Computed values

A neutral Ta-site vacancy (V_Ta) in tetragonal NbTaN (P4/nmm, No. 129) (24-atom supercell) was studied in DFT (PBE), where its avg. 1NN radial relaxation around the defect (+ outward, − inward) equals 0.039 Å and its displacement d_max of the most displaced host atom equals 0.201 Å. A neutral Nb-on-Ti antisite in TiNbCo4 (F-43m) (24-atom cell) was studied in DFT (PBEsol), where its avg. 1NN radial relaxation around the defect (+ outward, − inward) equals 0.010 Å and its displacement d_max of the most displaced host atom equals 0.023 Å. A neutral N-site vacancy (V_N) (next to 2 Ge and 1 Si) in tetragonal Ge5SiN8 (I-4, No. 82) (28-atom supercell) was studied in DFT (PBEsol), where its avg. 1NN radial relaxation around the defect (+ outward, − inward) equals -0.060 Å and its displacement d_max of the most displaced host atom equals 0.190 Å. A neutral Ga-site vacancy (V_Ga) (next to 2 As and 2 P) in tetragonal Ga3P2As (I-4m2, No. 119) (30-atom supercell) was studied in DFT (PBEsol), where its avg. 1NN radial relaxation around the defect (+ outward, − inward) equals -0.300 Å and its displacement d_max of the most displaced host atom equals 0.446 Å. Neutral Nb on the Ti site (Nb_Ti) in tetragonal NbTiN2 (I41/amd, No. 141) (32-atom supercell) was studied in r2SCAN meta-GGA, where its avg. 1NN radial relaxation around the defect (+ outward, − inward) equals 0.054 Å and its displacement d_max of the most displaced host atom equals 0.067 Å. A neutral Sb vacancy in InAlAsSb (R3m) (under -1.2% of biaxial strain in the (0001) plane (on the ordered crystal's own axes), 28-atom cell) was studied in DFT (PBE), where its avg. 1NN radial relaxation around the defect (+ outward, − inward) equals -0.252 Å and its displacement d_max of the most displaced host atom equals 0.724 Å. A neutral Mo-site vacancy (V_Mo) (site 1 of 4) in trigonal Mo4SSe7 (P3m1, No. 156) (36-atom supercell) was studied in PBE+D3(BJ), where its avg. 1NN radial relaxation around the defect (+ outward, − inward) equals -0.039 Å and its displacement d_max of the most displaced host atom equals 0.044 Å. Within rev-vdW-DF2, a neutral Pb-site vacancy (V_Pb) in α-lead monoxide ((001)-oriented, in-plane biaxial strain of -1.5%, supercell size 32 atoms) is found to have an avg. 1NN radial relaxation around the defect (+ outward, − inward) of 0.225 Å and a displacement d_max of the most displaced host atom of 0.229 Å. Within DFT-LDA, a neutral Sn-site vacancy (V_Sn) in rhombohedral magnesium tin nitride (MgSnN2) (R3m, No. 160) (64-atom supercell) is found to have an avg. 1NN radial relaxation around the defect (+ outward, − inward) of 0.255 Å and a displacement d_max of the most displaced host atom of 0.391 Å. Within r2SCAN meta-GGA, a neutral Ta vacancy in TaVN (P4/nmm) (24-atom cell) is found to have an avg. 1NN radial relaxation around the defect (+ outward, − inward) of 0.075 Å and a displacement d_max of the most displaced host atom of 0.169 Å. Within r2SCAN+rVV10, a neutral S vacancy (site 2 of 2) in Mo4S2Se3Te3 (P3m1) (36-atom cell) is found to have an avg. 1NN radial relaxation around the defect (+ outward, − inward) of 0.083 Å and a displacement d_max of the most displaced host atom of 0.189 Å. A neutral La vacancy (site 5 of 6) in MgLa6In (Cm) (24-atom cell) was studied in DFT (PBE), where its avg. 1NN radial relaxation around the defect (+ outward, − inward) equals -0.040 Å and its displacement d_max of the most displaced host atom equals 0.187 Å. Within DFT (PBEsol), a neutral Cs-site vacancy (V_Cs) in tetragonal RbCsO (I-4m2, No. 119) ((001)-oriented, in-plane biaxial strain of -0.5%, supercell size 24 atoms) is found to have an avg. 1NN radial relaxation around the defect (+ outward, − inward) of 0.093 Å and a displacement d_max of the most displaced host atom of 0.389 Å. Within DFT (PBE), a neutral N-on-Ge antisite in SnGeSiN4 (P21/m) (28-atom cell) is found to have an avg. 1NN radial relaxation around the defect (+ outward, − inward) of -0.088 Å and a displacement d_max of the most displaced host atom of 0.472 Å. Within DFT (PBE), a neutral Al-site vacancy (V_Al) (site 1 of 4) in monoclinic Al4InP5 (Cm, No. 8) (30-atom supercell) is found to have an avg. 1NN radial relaxation around the defect (+ outward, − inward) of -0.074 Å and a displacement d_max of the most displaced host atom of 0.418 Å. A neutral Se-site vacancy (V_Se) (site 1 of 2) in hexagonal niobium diselenide (NbSe2) (P63/mmc, No. 194) (36-atom supercell) was studied in PBE+D3(BJ), where its avg. 1NN radial relaxation around the defect (+ outward, − inward) equals 0.303 Å and its displacement d_max of the most displaced host atom equals 0.349 Å. Within DFT (PBEsol), neutral Cd on the Sn site (Cd_Sn) in orthorhombic cadmium orthostannate (Cd2SnO4) (Pbam, No. 55) (28-atom supercell) is found to have an avg. 1NN radial relaxation around the defect (+ outward, − inward) of 0.103 Å and a displacement d_max of the most displaced host atom of 0.113 Å. A neutral Ga-site vacancy (V_Ga) (next to 4 As) in trigonal InGaAsSb (P3m1, No. 156) (36-atom supercell) was studied in DFT (PBE), where its avg. 1NN radial relaxation around the defect (+ outward, − inward) equals -0.071 Å and its displacement d_max of the most displaced host atom equals 0.471 Å. Neutral Ni on the Al site (Ni_Al) (site 3 of 4) in rhombohedral Al4Cu2Ni (R3m, No. 160) (28-atom supercell) was studied in DFT (PBE) (remark: doubtful: the cell, or its vacuum, may be too small for this result), where its avg. 1NN radial relaxation around the defect (+ outward, − inward) equals -0.045 Å. Within DFT-LDA, a neutral Al-site vacancy (V_Al) (site 3 of 3) in triclinic Al3Ga3AsSb5 (P1, No. 1) (24-atom supercell) is found to have an avg. 1NN radial relaxation around the defect (+ outward, − inward) of -0.332 Å and a displacement d_max of the most displaced host atom of 0.401 Å. A neutral Al vacancy in InAl2Sb3 (I-4m2) (30-atom cell) was studied in DFT (PBEsol), where its avg. 1NN radial relaxation around the defect (+ outward, − inward) equals -0.370 Å and its displacement d_max of the most displaced host atom equals 0.439 Å. Within DFT (PBEsol), a neutral Al-site vacancy (V_Al) (site 1 of 6) in trigonal Al6P5As (P3m1, No. 156) (48-atom supercell) is found to have an avg. 1NN radial relaxation around the defect (+ outward, − inward) of -0.022 Å and a displacement d_max of the most displaced host atom of 0.101 Å. Within DFT-LDA, a neutral Ga-site vacancy (V_Ga) in α-gallium(III) oxide (40-atom supercell) is found to have an avg. 1NN radial relaxation around the defect (+ outward, − inward) of 0.148 Å and a displacement d_max of the most displaced host atom of 0.234 Å. Within DFT (PBE), neutral Si on the Hf site (Si_Hf) in cubic hafnium orthosilicate (HfSiO4) (F-43m, No. 216) (24-atom supercell) is found to have an avg. 1NN radial relaxation around the defect (+ outward, − inward) of -0.258 Å and a displacement d_max of the most displaced host atom of 0.258 Å.